{"compound": "Al diffusion along the Σ7 (321)[-111] symmetric tilt grain boundary in fcc Cu", "method": "PBEsol", "remark": "the same calculation in r2SCAN missed its lab check", "relative stability of substitutional Al (energy above the lowest-energy Al state there) [eV]": 0.00, "substitutional aluminum–copper vacancy pair energy relative to the most stable aluminum state there [eV]": 0.33, "relative energy of the Al interstitial or interstitialcy, referenced to the most stable Al state there [eV]": 0.56}